{"compound": "bare Ru(0001) slab", "system": "RuO4 adsorbed on a full inhibitor layer of pivalic acid (bound by tBuCOOH → C5H9O2* + ½ H2; 3.8 per nm²), 1.57 nm² supercell", "method": "r2SCAN+rVV10", "remark": "the inhibitors move aside, over an unknown barrier", "shortest distance from the molecule's O to the surface's Ru [Å]": 1.93, "height of the precursor's Ru above the undisturbed layer's top heavy atom [Å]": -2.3, "net Bader charge of the adsorbed molecule [e]": -1.35}